crystal & case & functional & remark & ¹²⁵Te isotropic hyperfine parameter a [MHz] & anisotropic ¹²⁵Te hyperfine constant b (A∥ = a + 2b) [MHz] \\
\hline
diamond cubic silicon & Bi_Si-Te_Si, charge 0, spin 1/2, about C3v symmetry, nucleus: Te with 3 Si at 2.57 to 2.58 Å and 1 Bi at 3.21 Å, part of the defect, 2.57 Å from the atom with the most spin & HSE06 & probably depends on the cell's size; the isotropic part lacks core polarization; in a test radical the isotropic part was over 25% off the all-electron value & -2006 & -53.8 \\